r2SCAN on HSE06 geometries predicts that a pair made of Sc incorporated on the Si sublattice and B incorporated on the Si sublattice in 4H-carborundum (4H polytype, charge -1, spin 1/2, on the hexagonal site of Si and the quasi-cubic site of Si, about Cs symmetry, nucleus: Si with 4 C at 1.87 to 1.89 Å, 4.53 Å from the atom with the most spin, mean of 2 alike) (remark: the isotropic part lacks core polarization) has a ²⁹Si isotropic hyperfine coupling constant of -9.92 MHz and an anisotropic HF interaction constant b for ²⁹Si (defined by A∥ = a + 2b) of -2.11 MHz.